With r²SCAN, we obtain for cubic Pb₇Si (P4̄3m) a density of states within about 0.2 eV of the Fermi level of 0.242 states/eV per atom.